Calculated properties

## RuYKH6 (space group F-43m)
r2SCAN shifted to the HSE06 gap results
refractive index in the long-wavelength limit: 2.17
high-frequency dielectric constant ε∞: 4.72
index of refraction n for 589 nm light: 2.25
Abbe number: 19
direct absorption edge (α = 1 μm⁻¹): 3.74 eV
calculated absorption onset relative to the band gap: 0.08 eV

## ScKCs2Br6 (space group Fm-3m)
r2SCAN+rVV10 shifted to the HSE06 gap results
refractive index in the long-wavelength limit: 1.74
high-frequency dielectric constant ε∞: 3.03
index of refraction n for 589 nm light: 1.78
Abbe number: 28
direct absorption edge (α = 1 μm⁻¹): 4.90 eV
calculated absorption onset relative to the band gap: 0.20 eV

## C20H26Cl6N6O4Pu (space group P-1)
r2SCAN+rVV10 results
number of 5f electrons per plutonium atom in filled states: 5.0
band center ε_5f − E_VBM of occupied Pu states: -1.92 eV
number of 2p electrons per carbon atom in filled states: 2.6
band center ε_2p − E_VBM of occupied C states: -5.91 eV
number of 2p electrons per oxygen atom in filled states: 4.6
band center ε_2p − E_VBM of occupied O states: -4.37 eV

## WFeBa2O6 (space group Immm)
r2SCAN+U results
AFM ordering temperature (TN): 11 K
MFA critical temperature Tc: 22 K
θCW: -28 K
expt.: WFeBa2O6 (double perovskite, Fm-3m): Néel temperature = 20 K (polycrystal, neutron powder diffraction)

## WMn2Sr3O9 (space group P-3m1)
r2SCAN+U results
interband part of Im ε(ω) at a photon energy of 3 eV: 0.73
interband part of Im ε(ω) at a photon energy of 5 eV: 5.8

## IrNa2F6 (space group P42/mnm)
r2SCAN shifted to the HSE06 gap results
n⊥c (λ = 589 nm): 1.56
index of refraction for c-polarized light (589 nm): 1.60

## Fe4WHf (space group F-43m)
r2SCAN results
atomic volume: 14 Å3/atom

## SnPd3Sr (space group Imma)
r2SCAN results
abs. cross section per particle volume (small sphere in water, 400–700 nm): 20 μm²/μm³
abs. cross section per particle volume (small sphere in water, 700–1350 nm): 7.6 μm²/μm³